DFT results

Q: What does MACE-MPA-0 (machine-learned potential) give for ScZnInO4 (R3m)?
A: The G$_{Hill}$ is 50.08 GPa, the polycrystalline Young's modulus (Hill) is 133.7 GPa, the second-order elastic constant C$_{11}$ is 218.7 GPa, the second-order elastic constant C$_{12}$ is 130.9 GPa, the second-order elastic constant C$_{13}$ is 79.54 GPa and the second-order elastic constant C$_{33}$ is 204.5 GPa.

Q: What does PET-MAD-S 1.6+D3(BJ) (machine-learned potential) give for AlGaPSb (R3m, rhombohedral)?
A: The G$_{Hill}$ is 35.94 GPa, the polycrystalline Young's modulus (Hill) is 91.19 GPa, the second-order elastic constant C$_{11}$ is 117.5 GPa, the second-order elastic constant C$_{12}$ is 41.00 GPa, the second-order elastic constant C$_{13}$ is 34.23 GPa and the second-order elastic constant C$_{33}$ is 138.3 GPa.

Task: estimate the MACE-MPA-0+D3(BJ) (machine-learned potential) result for Al$_4$ZnMgO$_8$ (F$\bar{4}$3m, cubic).
Answer: G$_{Hill}$ 101.4 GPa, polycrystalline Young's modulus (Hill) 260.9 GPa, maximum zone-centre phonon frequency ω$_{max}$ of the modelled cell 745.5 cm^-1, mixing energy relative to ZnAl$_2$O$_4$ and MgAl$_2$O$_4$ in the Fd$\bar{3}$m structure -3.363 meV atom⁻¹, Poisson's ratio (Voigt–Reuss–Hill average) 0.287 and speed of sound (longitudinal, polycrystalline) 9.156 km/s

Q: What does LAK give for rock-salt CaTe (Fm-3m)?
A: The G$_{Hill}$ is 36.74 GPa, the polycrystalline Young's modulus (Hill) is 86.66 GPa, the second-order elastic constant C$_{11}$ is 95.24 GPa, the second-order elastic constant C$_{12}$ is 19.97 GPa, the second-order elastic constant C$_{44}$ is 36.15 GPa and the Poisson's ratio (Voigt–Reuss–Hill average) is 0.179.

Q: What does rigid-ion Morse (force field) give for TiZrSrBaO$_6$ (Pmmm, orthorhombic)?
A: The G$_{Hill}$ is 95.28 GPa, the polycrystalline Young's modulus (Hill) is 241.3 GPa, the maximum zone-centre phonon frequency ω$_{max}$ of the modelled cell is 900.9 cm^-1, the Poisson's ratio (Voigt–Reuss–Hill average) is 0.266, the speed of sound (longitudinal, polycrystalline) is 7.268 km/s and the transverse wave speed c$_T$ in a polycrystalline solid is 4.102 km/s.

Task: estimate the SevenNet-l3i5 (machine-learned potential) result for Ni$_2$Co$_2$V$_4$SiGe$_3$ (Fmm2, orthorhombic).
Answer: G$_{Hill}$ 35.37 GPa, polycrystalline Young's modulus (Hill) 100.5 GPa, maximum zone-centre phonon frequency ω$_{max}$ of the modelled cell 366.5 cm^-1, mixing energy relative to V$_2$CoNiSi$_2$ and V$_2$CoNiGe$_2$ in the P$\bar{4}$m2 structure 4.091 meV atom⁻¹, Poisson's ratio (Voigt–Reuss–Hill average) 0.421 and speed of sound (longitudinal, polycrystalline) 6.187 km/s

Q: What does r2SCAN meta-GGA give for ordered Si$_{0.5}$Sn$_{0.375}$Ge$_{0.125}$ (P$\bar{4}$3m, cubic)?
A: The G$_{Hill}$ is 45.81 GPa, the polycrystalline Young's modulus (Hill) is 112.0 GPa, the maximum zone-centre phonon frequency ω$_{max}$ of the modelled cell is 366.4 cm^-1, the mixing energy relative to SiGe and SiSn in the F$\bar{4}$3m structure is 27.43 meV atom⁻¹, the Poisson's ratio (Voigt–Reuss–Hill average) is 0.223 and the empirical Vickers hardness estimate is 6.917 GPa.

Q: What does PET-OMAD-S (machine-learned potential) give for Bi$_2$AuAgSr$_2$ (P$\bar{6}$m2, hexagonal)?
A: The G$_{Hill}$ is 23.59 GPa, the polycrystalline Young's modulus (Hill) is 59.64 GPa, the second-order elastic constant C$_{11}$ is 106.0 GPa, the second-order elastic constant C$_{12}$ is 48.03 GPa, the second-order elastic constant C$_{13}$ is 20.68 GPa and the second-order elastic constant C$_{33}$ is 41.95 GPa.

Task: estimate the MACE-MPA-0+D3(BJ) (machine-learned potential) result for Sb2STe2 (R3m).
Answer: G$_{Hill}$ 19.16 GPa, polycrystalline Young's modulus (Hill) 50.62 GPa, second-order elastic constant C$_{11}$ 75.56 GPa, second-order elastic constant C$_{12}$ 32.16 GPa, second-order elastic constant C$_{13}$ 37.18 GPa and second-order elastic constant C$_{33}$ 61.30 GPa

Q: What does PET-OMat-S (machine-learned potential) give for Rh2GeSi (Pmn21)?
A: The G$_{Hill}$ is 77.91 GPa and the polycrystalline Young's modulus (Hill) is 203.0 GPa.

Task: estimate the PET-OMAD-S (machine-learned potential) result for CsKPdBr4 (Pmmm).
Answer: G$_{Hill}$ 5.93 GPa, polycrystalline Young's modulus (Hill) 14.99 GPa, maximum zone-centre phonon frequency ω$_{max}$ of the modelled cell 254.7 cm^-1 and mixing energy relative to K$_2$PdBr$_4$ and Cs$_2$PdBr$_4$ in the P4/mmm structure 3.888 meV atom⁻¹

Q: What does MACE-MPA-0 (machine-learned potential) give for PbZn (P4/mmm, tetragonal) (remark: doubtful: this method may have relaxed the cell to another structure than the given one)?
A: The G$_{Hill}$ is 3.46 GPa, the polycrystalline Young's modulus (Hill) is 10.08 GPa, the Poisson's ratio (Voigt–Reuss–Hill average) is 0.457, the speed of sound (longitudinal, polycrystalline) is 2.160 km/s, the transverse wave speed c$_T$ in a polycrystalline solid is 0.611 km/s and the elastic Debye temperature θ$_D$ is 71.51 K.

Task: estimate the GGA-PBE result for GaIn$_3$Cd$_2$O$_8$ (R$\bar{3}$m, rhombohedral).
Answer: G$_{Hill}$ 46.84 GPa, polycrystalline Young's modulus (Hill) 125.5 GPa, maximum zone-centre phonon frequency ω$_{max}$ of the modelled cell 580.9 cm^-1 and mixing energy relative to CdIn$_2$O$_4$ and CdGa$_2$O$_4$ in the Fd$\bar{3}$m structure 13.81 meV atom⁻¹

Q: What does PET-MAD-S 1.6+D3(BJ) (machine-learned potential) give for Al3In3P4As2 (Cm)?
A: The G$_{Hill}$ is 35.78 GPa, the polycrystalline Young's modulus (Hill) is 91.76 GPa, the maximum zone-centre phonon frequency ω$_{max}$ of the modelled cell is 422.0 cm^-1, the mixing energy relative to In$_3$P$_2$As and Al$_3$P$_2$As in the Cm structure is 18.19 meV atom⁻¹, the Poisson's ratio (Voigt–Reuss–Hill average) is 0.282 and the empirical Vickers hardness estimate is 5.403 GPa.

Task: estimate the PBE+D3(BJ) result for MoWS$_2$Se$_2$ (Pm, monoclinic).
Answer: G$_{Hill}$ 45.39 GPa, polycrystalline Young's modulus (Hill) 109.0 GPa and Poisson's ratio (Voigt–Reuss–Hill average) 0.200

Task: estimate the PET-OMAD-S (machine-learned potential) result for MgCdAlIn3S8 (R3m).
Answer: G$_{Hill}$ 24.90 GPa, polycrystalline Young's modulus (Hill) 66.99 GPa, maximum zone-centre phonon frequency ω$_{max}$ of the modelled cell 366.1 cm^-1, mixing energy relative to MgCdIn$_4$S$_8$ and MgCdAl$_4$S$_8$ in the F$\bar{4}$3m structure 10.72 meV atom⁻¹, Poisson's ratio (Voigt–Reuss–Hill average) 0.345 and speed of sound (longitudinal, polycrystalline) 5.008 km/s